We ran rSCAN on TlCa (Pm-3m, no. 221) (lattice parameters set to CaHg values) (remark: doubtful) and found that its average Fermi velocity is 10.53 10⁵ m/s.
We ran r2SCAN on TiWAl2 (P4/mmm) (on the lattice of TiCuAl2) (remark: doubtful) and found that its average Fermi velocity is 3.456 10⁵ m/s.
We ran r2SCAN on γ-CuTi-type AgTi (remark: doubtful) and found that its average Fermi velocity is 4.115 10⁵ m/s.
We ran LDA on B2 CoAl (Pm-3m) (-2% uniaxial strain along [001]) (remark: doubtful) and found that its average Fermi velocity is 2.936 10⁵ m/s.